Computed values

ordered Mg$_{0.75}$Zn$_{0.25}$O [Pm$\bar{3}$m], at 300 K | r2SCAN meta-GGA | median mean free path Λ of thermal energy carriers 140 nm | median phonon group velocity (heat-carrying modes) 5.3 km s⁻¹ | median lifetime of heat-carrying phonons 19 ps